DFT results

formula & system & functional & theoretical smallest direct gap [eV] & experimental value \\
\hline
GaN & (10-10) slab, 5.5 Å slab & PBE+D4 & 2.000 & bulk GaN (2H, P63mc): band gap = 3.4 eV \\